First-principles data

Q: What does r²SCAN give for θ-Fe4Al13?
A: The total magnetic moment per atom is 0.07 μ_B/atom.

Q: What does OFR2 give for filled skutterudite CeFe4P12?
A: The ΔE_f is -0.68 eV per atom.

Q: What does PBE+D3 give for ZnCr2O4 [Fd-3m] (remark: the highest of several)?
A: The zone-center LO phonon frequency is 657 cm⁻¹.

As measured, Ho (P63/mmc) has a C33 of 79.6 GPa (single crystal) and a C44 of 25.9 GPa (hexagonal, single crystal, 298 K).
Task: estimate the AM05 result for hcp holmium [P6_3/mmc].
Answer: elastic modulus C33 91.0 GPa, elastic modulus C44 27.9 GPa and elastic modulus C66 28.1 GPa